Computed values

At the r2SCAN+rVV10 level, C26H32N2O2 (No. 1) shows an electron mass (at 2° from [1−10]) of 2.1 m_e and an electron mass (at 22° from [110]) of 6.5 m_e.
At the r2SCAN+rVV10 level, Ba3OSeS (No. 11) shows an electron mass (at 11° from the normal to the ab plane) of 0.41 m_e, an electron mass (at 11° from a) of 1.1 m_e and an electron mass (along b) of 1.1 m_e.
At the r2SCAN+rVV10 level, RuBaCl6 (No. 15) shows an electron mass (along b) of 23 m_e, an electron mass (normal to the bc plane) of 26 m_e and an electron mass (along c) of 26 m_e.
According to r2SCAN+rVV10, PH2F3 (No. 36) has an electron mass (along a) of 1.1 m_e, an electron mass (along b) of 1.4 m_e and an electron mass (along c) of 5.0 m_e.
According to r2SCAN+rVV10, C10H8Cl2N2S2Si (No. 2) has an electron mass (at 13° from the normal to the ab plane) of 1.9 m_e, an electron mass (at 11° from b) of 8.0 m_e and an electron mass (at 17° from the normal to the bc plane) of 12 m_e.
At the DFT-r2SCAN level, Ti3La2BaO10 (No. 63) shows an electron mass (along a) of 0.46 m_e and an electron mass (along c) of 0.52 m_e.
At the r2SCAN+U level, ScMnAgCl6 (No. 163) shows an electron mass (in the ab plane) of 3.1 m_e and an electron mass (along c) of 2.3 m_e.
According to r2SCAN+U, RbCoS2O8 (No. 12) has an electron mass (along a) of 3.1 m_e and an electron mass (along b) of 6.1 m_e.
At the r2SCAN+rVV10 level, AlRbBr4 (No. 62) shows an electron mass (along b) of 0.35 m_e, an electron mass (along c) of 0.38 m_e and an electron mass (along a) of 0.41 m_e.
According to DFT-r2SCAN, Cu2AgNaF8 (No. 82) has an electron mass (in the ab plane) of 20 m_e.
According to DFT-r2SCAN, LiTbO2 (Pnma) has an electron mass (along b) of 0.57 m_e, an electron mass (along c) of 1.3 m_e and an electron mass (along a) of 3.6 m_e.
At the DFT-r2SCAN level, K2Ru(SO4)2·6H2O (No. 14) shows an electron mass (along b) of 1.4 m_e, an electron mass (at 3° from c) of 1.4 m_e and an electron mass (at 3° from the normal to the bc plane) of 1.7 m_e.
At the r2SCAN+rVV10 level, Ag2PdAuBr6 (P1) shows an electron mass (at 7° from [01−1]) of 5.6 m_e, an electron mass (at 22° from the normal to the bc plane) of 10 m_e and an electron mass (along [111]) of 16 m_e.
At the r2SCAN+rVV10 level, CsNa2CuBr4 (Cmcm) shows an electron mass (along a) of 0.30 m_e, an electron mass (along c) of 0.37 m_e and an electron mass (along b) of 0.38 m_e.
According to r2SCAN+rVV10, Au2CuFrS2 (No. 12) has an electron mass (along b) of 0.22 m_e, an electron mass (at 21° from [101]) of 0.29 m_e and an electron mass (at 9° from [10−1]) of 1.2 m_e.
According to r2SCAN+U+rVV10, CrMnTl2Br6 (No. 87) has an electron mass (in the ab plane) of 2.1 m_e and an electron mass (along c) of 9.5 m_e.
At the r2SCAN+U+rVV10 level, Co(NO3)2·2H2O (No. 14) shows an electron mass (at 12° from a) of 4.6 m_e, an electron mass (along b) of 11 m_e and an electron mass (at 12° from the normal to the ab plane) of 16 m_e.
At the DFT-r2SCAN level, ZnCs2Ge2O6 (No. 20) shows an electron mass (along c) of 0.38 m_e, an electron mass (along b) of 0.40 m_e and an electron mass (along a) of 0.41 m_e.
At the r2SCAN+rVV10 level, ordered Rb0.5Na0.5I (No. 166) shows an electron mass (in the ab plane) of 0.33 m_e and an electron mass (along c) of 0.31 m_e.
According to r2SCAN+rVV10, C14H19N3 (No. 4) has an electron mass (along b) of 1.3 m_e and an electron mass (along a) of 3.7 m_e.
According to DFT-r2SCAN, RbCuSe2O8 (No. 12) has an electron mass (along b) of 1.3 m_e and an electron mass (at 14° from the normal to the bc plane) of 36 m_e.
According to DFT-r2SCAN, Na4PuO5 (I4/m) has an electron mass (along c) of 5.5 m_e.
At the r2SCAN+rVV10 level, DyCaCsCl6 (No. 149) shows an electron mass (in the ab plane) of 4.0 m_e and an electron mass (along c) of 8.7 m_e.
According to DFT-r2SCAN, TcCeBaN4 (No. 11) has an electron mass (along c) of 1.2 m_e, an electron mass (along b) of 2.0 m_e and an electron mass (normal to the bc plane) of 5.0 m_e.